rev-vdW-DF2 run on dissociation of MoO((CH3)3CN)* into Mo((CH3)3CN)* and O* on the Mo(110) surface (remark: this method puts whole depositions too far uphill; a ligand is bound by another atom than usual; a bond is so stretched that an adsorbate may be little more than its pieces) finished: reaction energy (each species adsorbed separately) = -0.10 eV